{"formula": "Au5Cd8", "sg": "I-43m", "case": "Ag substituting for Au (13-fold site), 1 in 10", "xc": "r2SCAN", "substitution energy [eV]": 0.2}
{"formula": "N₅Ta₄", "sg": "I4/m", "case": "point defect O_N (5-fold site), 1 out of 20", "xc": "r2SCAN", "substitution energy [eV]": -1.4}
{"formula": "ordered Ge₁.₅Si₁.₅N₄", "sg": "R3", "case": "point defect Ga_Si, 1 out of 6", "xc": "LDA", "remark": "doubtful: it includes the strain energy of another functional's geometry", "substitution energy [eV]": 3.0}
{"formula": "C₂MoTa₂Ti", "sg": "P3m1", "case": "point defect Nb_Ti, 1 out of 4", "xc": "r2SCAN", "substitution energy [eV]": 0.1}
{"formula": "MoS₂Se₂W", "sg": "P3m1", "case": "point defect I_Se (next to 3 Mo), 1 out of 8", "xc": "MACE-MPA-0+D3(BJ) (machine-learned potential)", "substitution energy [eV]": 0.8}
{"formula": "Nb2WVO8", "sg": "P2/m", "case": "Se substituting for O (next to 2 Nb and 1 W), 1 in 16", "xc": "RPBE", "remark": "doubtful: it includes the strain energy of another functional's geometry", "substitution energy [eV]": 5.4}
{"formula": "tungstenite (S₂W)", "sg": "P6₃/mmc", "case": "point defect P_S, 1 out of 16", "xc": "r2SCAN+rVV10", "remark": "doubtful: it includes the strain energy of another functional's geometry", "substitution energy [eV]": 1.9}
{"formula": "Cr3Si", "sg": "Pm-3n", "case": "Al substituting for Si, 1 in 8", "xc": "TPSS", "remark": "doubtful: it includes the strain energy of another functional's geometry", "substitution energy [eV]": 1.3}
{"formula": "HfN₆Zr₅", "sg": "P-1", "case": "point defect Pb_Zr (site 2 of 3), 1 out of 10", "xc": "PBE", "remark": "doubtful: it includes the strain energy of another functional's geometry", "substitution energy [eV]": 6.6}
{"formula": "TiSb2", "sg": "I4/mcm", "case": "Cd substituting for Sb, 1 in 16", "xc": "PET-OMat-S (machine-learned potential)", "substitution energy [eV]": 0.9}
{"formula": "ITe", "case": "point defect Se_I (2-fold site) in a sheet, 1 out of 16", "xc": "PBE+D3(BJ)", "substitution energy [eV]": 1.2}
{"formula": "AgAuTa₆", "sg": "Pm-3", "case": "point defect Cu_Ag, 1 out of 4", "xc": "PBE", "remark": "doubtful: it includes the strain energy of another functional's geometry", "substitution energy [eV]": -0.7}